Simulation summary

Crystal; Case; Theory; Remark; Result
(2×1)-reconstructed Si(100) surface with each dimer atom capped by one H; "surface Si atom (bonded to 3 Si, and to C of the adsorbate; 0.1 Å below the adsorbate-free surface's top heavy atom) beside reacted CF2 (turned into CHF2 (with H from the slab, on Si)), coverage = 0.85/nm2"; r²SCAN ΔSCF on r²SCAN+rVV10 geometries; other products may be lower; "BE(Si 2p3/2) relative to E_vac of the surface prior to adsorption (single-line experimental calibration) 104.20 eV; Si 2p3/2 binding energy shift relative to the substrate peak 0.35 eV; initial-state Si 2p3/2 chemical shift referenced to the substrate signal 0.10 eV; core-hole screening contribution to the Si 2p3/2 BE shift relative to the substrate signal 0.25 eV"
dried amorphous SiO2, with strained, exposed Si and 1.4 free OH per nm²; "Si atom (in Cl5Si2; bonded to 2 Cl and Si, and to O of the surface) of reacted Si2Cl6 (split into Cl5Si2 (on O) and Cl (on Si)), coverage 0.69 per nm²"; HSE06 ΔSCF on r²SCAN+rVV10 geometries; "its lab check passed, but had no case like this; one small patch, and a learned potential made the glass; the surface is metastable, as it has a lower form; other products may be lower"; "BE(Si 2p3/2) relative to E_vac of the surface prior to adsorption (single-line experimental calibration) 108.66 eV; Si 2p3/2 binding energy shift relative to the substrate peak -0.19 eV"